[PBE] sodalite-type magnesium monoxide: lowest zone-center optical phonon frequency (negative if imaginary) = 191.9 cm-1, ε∞ (isotropic average) = 2.596; vs measured: MgO (phase not stated): electronic permittivity = 2.95 (optical frequencies)
[r²SCAN] SrAlSn in P6₃/mmc, keeping the SrGaSn lattice: lowest zone-center optical phonon frequency (negative if imaginary) = 42.31 cm-1
[r²SCAN] GeSi7 in P-4m2, -3% biaxial strain in the (001) plane: lowest zone-center optical phonon frequency (negative if imaginary) = 110.1 cm-1
[PET-OMAD-S (machine-learned potential)] WMoCSi in Pmm2: lowest zone-center optical phonon frequency (negative if imaginary) = 104.7 cm-1